First-principles data

Compound	Space group	Method	Remark	E_form [eV/atom]
Fe2RhCo	Fm-3m	SevenNet-0 (machine-learned potential)	-	-0.1
AgFeMnO4	Imma	PBE	not the ground state	-1.1
ZrCoGe2Si2	C2	PBEsol	-	-0.2
HgBiS2	P3m1	PET-OMAD-S (machine-learned potential)	-	0.0
YTlO3	R32	AM05	-	-2.0
PdCu5Sn2	Pmm2	rSCAN	doubtful: it includes the strain energy of another functional's geometry	-0.1
HgIn2S4	I-4	AM05	doubtful: it includes the strain energy of another functional's geometry	-0.4
Sr2AlMnO5F	Pmmm	PBE	not the ground state; doubtful: it includes the strain energy of another functional's geometry	-2.7